a-In-Ga-O (cation ratio In:Ga = 1:2), O atom (bonded to 1 In and 2 Ga; 3.46 Å from the defect) at interstitial H (charge -1; as H on metal; nearest metals Ga at 1.5 Å, Ga at 2.2 Å, Ga at 2.8 Å, Ga at 3.1 Å and Ga at 3.7 Å) by LAK on r²SCAN geometries (remark: such values missed their lab check; a learned potential made the glass; usually not the lowest form at this charge; includes a lasting rearrangement of the glass) -> ¹⁷O quadrupole coupling C_Q (eQV_zz/h) 5.12 MHz
one H2O molecule on free-standing graphene with a divacancy by r²SCAN+rVV10 (remark: r2SCAN+rVV10 missed its lab check on the few such cases measured; bonds of the sheet break open; one such state, which may not be the lowest) -> energy relative to the free gas (dissociated and chemisorbed) -4.76 eV
Al(NMe2)3 adsorbed on bare Cu(111), molecularly adsorbed at 0.67 per nm² by r²SCAN+rVV10 (remark: this method missed its lab check; counts from the monomer, though the vapour can be largely dimers) -> adsorption energy, negative when adsorption is favourable -2.09 eV
B2 CuZn by RPBE (remark: not checked against measurements) -> spin-summed Fermi surface area 41.3 Å⁻², mean Fermi velocity v$_{F}$ 13.5 ×10⁵ m/s, density of states at the Fermi level 0.259 states/(eV atom)